The initial uptake of tetrakis(dimethylamido)hafnium after the inhibitor hexafluoroacetylacetone (enol) (100 Pa; a full layer wherever it stays) on bare W(110) versus amorphous Si3N4 with 4.3 NH2 and 4.3 NH per nm² (precursor at 10 Pa) was studied in transition-state theory on optB88-vdW//r2SCAN+rVV10 (no better than guessing on published processes) (remark: r2SCAN+rVV10 missed its lab check on sticking probabilities; first steps on ideal surfaces, not a film's selectivity; one patch of a glass that a learned potential made; the slab has a lower form; this approach missed its lab check on selectivity; uptake on Si3N4 may be too low; uptake on W(110) is rough), where its log10(R_W(110)/R_Si₃N₄) for uptake at 150 °C equals 22.5, its log10(R_W(110)/R_Si₃N₄) for uptake at 250 °C equals 18.2 and its log10(R_W(110)/R_Si₃N₄) for uptake at 350 °C equals 15.3.